Simulation summary

| Compound | Case | Theory | Remark | Initial-state O 1s core-level shift (CLS) from the mean O binding energy in the defect-free film [eV] | O 1s binding energy shift in the initial-state approximation, relative to the same atom without the defect [eV] |
|---|---|---|---|---|---|
| underdense amorphous InGaZnO4 of density 5.24 g/cm³ | O atom (bonded to 2 Ga and 1 Zn; 2.59 Å from the defect) at an O vacancy holding one H (charge -1; as H on metal; the missing O was bonded to 2 Ga and 1 Zn; nearest metals Ga at 1.7 Å, Ga at 1.8 Å, Zn at 3.1 Å, Zn at 3.3 Å and In at 3.4 Å) | DFT-r2SCAN | not checked against measurements; a learned potential made the glass; metals trap two of the electrons, and in HSE06 such forms are almost never as stable as charge +1; without the cell's charged background, about 0.2 eV higher per unit of positive charge; with the core hole its sign may differ | 0.46 | 0.36 |